{"compound": "amorphous In-Ga-O with In:Ga = 1:1", "system": "In atom (bonded to 6 O; 2.87 Å from the defect) at interstitial H (charge +1; as a hydroxyl; nearest metals Ga at 2.3 Å, Ga at 2.4 Å, Ga at 2.7 Å, Ga at 2.8 Å and In at 2.9 Å)", "method": "DFT (r2SCAN)", "remark": "such values missed their lab check, which had only other elements; a learned potential made the glass", "C_Q(¹¹⁵In) [MHz]": 154, "asymmetry parameter η of the electric field gradient tensor": 0.40}